Simulation summary

Compound, Symmetry, Case, Theory, Remark, Result
Rh2Si, Pnma, "after r2SCAN structural relaxation, unit cell with b < a < c", HSE06, -, ballistic conductance per area (across the (111) plane) 0.456 ×10¹⁵ S/m²
La3Tl5, Cmcm, "r2SCAN structure, axes b < a < c", r2SCAN, -, ballistic conductance per area (across the (111) plane) 0.229 ×10¹⁵ S/m²
LaAl, Cmcm, "r2SCAN structure, axes c < b < a", LAK, -, ballistic conductance per area (across the (111) plane) 0.216 ×10¹⁵ S/m²
skutterudite-type NiSb3, -, cell and coordinates from the r²SCAN meta-GGA, HSE06, -, ballistic conductance per area (across the (001) plane) 0.410 ×10¹⁵ S/m²; ballistic conductance per area (across the (110) plane) 0.439 ×10¹⁵ S/m²; ballistic conductance per area (across the (111) plane) 0.447 ×10¹⁵ S/m²
BaIn, Cmcm, "after r2SCAN structural relaxation, unit cell with c < a < b", LAK, -, ballistic conductance per area (across the (001) plane) 0.123 ×10¹⁵ S/m²; ballistic conductance per area (across the (100) plane) 0.126 ×10¹⁵ S/m²; ballistic conductance per area (across the (010) plane) 0.112 ×10¹⁵ S/m²; ballistic conductance per area (across the (110) plane) 0.127 ×10¹⁵ S/m²; ballistic conductance per area (across the (101) plane) 0.134 ×10¹⁵ S/m²; ballistic conductance per area (across the (011) plane) 0.124 ×10¹⁵ S/m²
HfRuP, P-62m, -, HSE06, not checked against measurements; the lattice has imaginary phonons at 295 K in one or more functionals, ballistic conductance per area (across the (0001) plane) 0.527 ×10¹⁵ S/m²; ballistic conductance per area (across the (10-10) plane) 0.285 ×10¹⁵ S/m²; ballistic conductance per area (across the (11-20) plane) 0.285 ×10¹⁵ S/m²; ballistic conductance per area (across the (10-11) plane) 0.474 ×10¹⁵ S/m²; ballistic conductance per area (mean over all planes) 0.388 ×10¹⁵ S/m²
Nb5Pd4P4, I4/m, cell and coordinates from the r²SCAN meta-GGA, LAK, -, ballistic conductance per area (across the (001) plane) 0.334 ×10¹⁵ S/m²; ballistic conductance per area (across the (100) plane) 0.315 ×10¹⁵ S/m²; ballistic conductance per area (across the (110) plane) 0.316 ×10¹⁵ S/m²; ballistic conductance per area (across the (101) plane) 0.332 ×10¹⁵ S/m²; ballistic conductance per area (across the (111) plane) 0.328 ×10¹⁵ S/m²
Mg2Ir5GaB2, P4/mbm, cell and coordinates from the r²SCAN meta-GGA, r²SCAN + spin-orbit coupling, -, ballistic conductance per area (across the (001) plane) 0.548 ×10¹⁵ S/m²; ballistic conductance per area (across the (100) plane) 0.296 ×10¹⁵ S/m²; ballistic conductance per area (across the (110) plane) 0.280 ×10¹⁵ S/m²; ballistic conductance per area (across the (101) plane) 0.524 ×10¹⁵ S/m²; ballistic conductance per area (across the (111) plane) 0.507 ×10¹⁵ S/m²